First-principles data

DFT-PBE predicts that ordered Cd$_{0.2}$Zn$_{0.8}$Se in I$\bar{4}$m2, No. 119 (under uniaxial strain of -3% in the [001] direction, other dimensions fixed) has a mean nearest-neighbor separation of 2.483 angstrom, a shortest center-to-vertex distance in the Zn coordination polyhedron of 2.463 angstrom and a maximum first-shell bond length around zinc of 2.470 angstrom.

DFT (LDA) predicts that Pb2HfNbO6 in P4/mmm ([100] axis strained by -3%, remaining dimensions unchanged) has a mean nearest-neighbor separation of 2.148 angstrom, a shortest center-to-vertex distance in the Hf coordination polyhedron of 1.961 angstrom and a maximum first-shell bond length around hafnium of 2.053 angstrom.

DFT-r2SCAN gives LiLaV$_{2}$O$_{7}$ in I$\bar{4}$m2, No. 119 (with the lattice vectors of LiLaNb$_{2}$O$_{7}$) a mean nearest-neighbor separation of 1.950 angstrom and an average distance from the V site to its 5 nearest neighbors of 1.898 angstrom.

DFT-PBE predicts that ordered Sc$_{0.5}$Al$_{0.5}$N in P$\bar{4}$m2, No. 115 (with the lattice vectors of GaAlN$_{2}$) has a mean nearest-neighbor separation of 1.905 angstrom and an average distance from the Sc site to its 4 nearest neighbors of 2.013 angstrom.